DFT results

r²SCAN+rVV10 predicts that C14H13BrN2OS (P-1) has an energy above hull of 212 meV/atom, a cohesive energy of 4.95 eV/atom and a density of 1.66 g/cm³.